[r²SCAN] Cu3Au-type Ag₃Au (remark: doubtful: it includes the strain energy of another functional's geometry): ΔE_mix vs. Fm3̄m Ag and Fm3̄m Au = -58.44 meV/atom